First-principles data

formula & case & method & remark & Fermi level, counted upwards from the conduction band minimum, at which the ion takes two electrons and parts into a neutral O vacancy and a distant ion (charge +1) [eV] \\
\hline
substitutional fluorine impurity (F_O) in amorphous InGaZnO$_4$ & at an O site originally bonded to Ga at 1.83 Å, In at 2.11 Å, In at 2.18 Å, In at 2.27 Å & HSE06 hybrid DFT & a learned potential made the glass; not checked against measurements; one site in one model & 0.43 \\